DFT results

DFT (r2SCAN) run on tetragonal BaNd2ZnS5 in I4/mcm, No. 140, for T = 300 K finished: third-order force as a percentage of the second-order force for classical thermal displacements = 18, percent of heat-carrying phonon scattering due to four-phonon processes = 8, percent of lattice heat conduction due to interband phonon tunneling = 19
DFT (r2SCAN) run on sulvanite copper niobium sulfide in P-43m, No. 215, for T = 300 K finished: third-order force as a percentage of the second-order force for classical thermal displacements = 17, percent of heat-carrying phonon scattering due to four-phonon processes = 9, percent of lattice heat conduction due to interband phonon tunneling = 3
r2SCAN+U run on monoclinic Ni(VO)2(PO4)2 in P2_1/c, No. 14, for T = 600 K finished: third-order force as a percentage of the second-order force for classical thermal displacements = 19, percent of heat-carrying phonon scattering due to four-phonon processes = 21, percent of lattice heat conduction due to interband phonon tunneling = 29
DFT (r2SCAN) run on monoclinic KNa3WO5 in C2/m, No. 12, for T = 300 K finished: third-order force as a percentage of the second-order force for classical thermal displacements = 19, percent of heat-carrying phonon scattering due to four-phonon processes = 17, percent of lattice heat conduction due to interband phonon tunneling = 16
r2SCAN+U run on rhombohedral La2ZnFeO6 in R-3, No. 148, for T = 300 K finished: third-order force as a percentage of the second-order force for classical thermal displacements = 17, percent of heat-carrying phonon scattering due to four-phonon processes = 20, percent of lattice heat conduction due to interband phonon tunneling = 39
r2SCAN+rVV10 run on orthorhombic ZrSnS3 in Pnma, No. 62, for T = 300 K finished: third-order force as a percentage of the second-order force for classical thermal displacements = 18, percent of heat-carrying phonon scattering due to four-phonon processes = 13, percent of lattice heat conduction due to interband phonon tunneling = 8
r2SCAN+U run on MgMnO3 in R-3, at 300 K finished: third-order force as a percentage of the second-order force for classical thermal displacements = 13, percent of heat-carrying phonon scattering due to four-phonon processes = 4, percent of lattice heat conduction due to interband phonon tunneling = 1
DFT (r2SCAN) run on orthorhombic yttrium oxyfluoride (YOF) in Pnma, No. 62, for T = 300 K finished: third-order force as a percentage of the second-order force for classical thermal displacements = 14, percent of heat-carrying phonon scattering due to four-phonon processes = 5, percent of lattice heat conduction due to interband phonon tunneling = 4